Simulation summary

With r2SCAN ΔSCF on r2SCAN+rVV10 geometries, we obtain for a C atom (in a molecule with no bond to the surface; bonded to 2 H, N and C; one of 4 alike) of intact adsorbed SiH2(NEt2)2 on hydroxylated α-Al2O3(0001), with 15.3 bridging OH per nm² (coverage 0.73 per nm²) (remark: its lab check passed, but had no case like this) an EB(C 1s) (adsorbate-free surface E_vac = 0, calibrated to one experimental line) of 290.08 eV. With PBEsol ΔSCF on r2SCAN+rVV10 geometries, we obtain for a C atom (bonded to 3 H and N; C-N 1.50 Å; one of 2 alike) of intact adsorbed SiMe2(NMe2)2 on bare monoclinic HfO2(001) (coverage 0.95 per nm²) (remark: its lab check passed, but had no case like this; the surface is metastable, as it has a lower form; a bond of the surface opens) an EB(C 1s) (adsorbate-free surface E_vac = 0, calibrated to one experimental line) of 291.19 eV. With r2SCAN ΔSCF on r2SCAN+rVV10 geometries, we obtain for a C atom (bonded to H, C and Co, and to 2 Rh of the surface) of intact adsorbed dicobalt hexacarbonyl tert-butylacetylene on uncovered (111) face of rhodium (adsorbate coverage of 1.01 per nm²) (remark: its lab check passed, but had no case like this; partly dissociated, with a bond stretched by over 18%; at best metastable, as a reacted form is lower) a BE(C 1s) relative to the Fermi edge with single-line experimental calibration of 283.98 eV. With HSE06 ΔSCF on r2SCAN+rVV10 geometries, we obtain for a C atom (in C4H10AlO; bonded to 3 H and Al) of reacted AlMe2(OiPr) (split into C4H10AlO (on Ga and O) and CH3 (on Ga)) on clean (010) surface of β-Ga2O3 (adsorbate coverage of 0.73 per nm²) (remark: its lab check passed, but had no case like this; the surface is metastable, as it has a lower form; other products may be lower) an EB(C 1s) (adsorbate-free surface E_vac = 0, calibrated to one experimental line) of 288.71 eV. With RPBE ΔSCF on r2SCAN+rVV10 geometries, we obtain for a C atom (bonded to 2 H, N and C; one of 3 alike) of intact adsorbed NEt3 on uncovered (0001) face of cobalt (adsorbate coverage of 1.19 per nm²) (remark: its lab check passed, but had no case like this; the hole is probably overscreened in this small cell) a BE(C 1s) relative to the Fermi edge with single-line experimental calibration of 285.90 eV. With r2SCAN ΔSCF on r2SCAN+rVV10 geometries, we obtain for a C atom (bonded to 2 H and 2 C; one of 2 alike) of intact adsorbed trimethyl(pyrrolidino)silane on hydroxylated anatase TiO2(001), with 4.7 terminal OH per nm² (coverage 0.78 per nm²) (remark: its lab check passed, but had no case like this; the real surface's full reconstruction is left out; at best metastable, as a reacted form is lower) an EB(C 1s) (adsorbate-free surface E_vac = 0, calibrated to one experimental line) of 290.05 eV. Calculations on a C atom (in C2H5; bonded to 3 H and C; one of 2 alike) of the adsorbed product of the step ZnEt* → Zn* + Et* (earlier: ZnEt2 dissociates at its bond to Et) on uncovered (111) face of aluminum (adsorbate coverage of 0.91 per nm²) with r2SCAN ΔSCF on r2SCAN+rVV10 geometries (remark: its lab check passed, but had no case like this; the product may have lower forms) yield a BE(C 1s) relative to the Fermi edge with single-line experimental calibration of 284.49 eV. With PBEsol ΔSCF on r2SCAN+rVV10 geometries, we obtain for a C atom (in C7H12NOZr; bonded to 3 H and N; one of 2 alike) of the adsorbed product of the step O-Zr(C5H5)(NMe2)2* + H2O → O-Zr(C5H5)(NMe2)(OH)* + HNMe2 (earlier: ZrCp(NMe2)3 binds at O-H and loses NMe2 as HNMe2) on a-InGaZnO4 with OH coverage of 6.9 nm⁻² (adsorbate coverage of 0.86 per nm²) (remark: its lab check passed, but had no case like this; one small patch, and a learned potential made the glass; the surface is metastable, as it has a lower form; the product may have lower forms) an EB(C 1s) (adsorbate-free surface E_vac = 0, calibrated to one experimental line) of 290.21 eV. Calculations on a C atom (bonded to 3 H and C) of intact adsorbed EtNH2 on clean NiAl(110) slab (adsorbate coverage of 1.08 per nm²) with RPBE ΔSCF on r2SCAN+rVV10 geometries (remark: its lab check passed, but had no case like this; the hole is probably overscreened in this small cell; a charge-transfer final state, so the main line may lie higher) yield a BE(C 1s) relative to the Fermi edge with single-line experimental calibration of 286.15 eV. With HSE06 ΔSCF on r2SCAN+rVV10 geometries, we obtain for a C atom (bonded to O and Co; one of 2 alike) of intact adsorbed CoCp(CO)2 on hydroxylated m-ZrO2(-111) slab with 4.5 bridge-bonded OH per nm² of surface (adsorbate coverage of 0.75 per nm²) (remark: its lab check passed, but had no case like this; less sure, as electrons probably drifted into a level that the hole pulls down) an EB(C 1s) (adsorbate-free surface E_vac = 0, calibrated to one experimental line) of 292.82 eV. With HSE06 ΔSCF on r2SCAN+rVV10 geometries, we obtain for a C atom (bonded to 3 C and Y; one of 3 alike) of intact adsorbed Y(EtCp)3 on α-cristobalite SiO2(101) with 4.9 single silanols per nm² (coverage 0.61 per nm²) (remark: its lab check passed, but had no case like this) an EB(C 1s) (adsorbate-free surface E_vac = 0, calibrated to one experimental line) of 289.09 eV. With PBEsol ΔSCF on r2SCAN+rVV10 geometries, we obtain for a C atom (bonded to N and 3 C; one of 2 alike) of intact adsorbed SiH2(NHtBu)2 on Ru(0001), with a quarter layer of O in hcp hollows (2×2) (coverage 0.57 per nm²) (remark: its lab check passed, but had no case like this; at best metastable, as a reacted form is lower) a BE(C 1s) relative to the Fermi edge with single-line experimental calibration of 285.79 eV.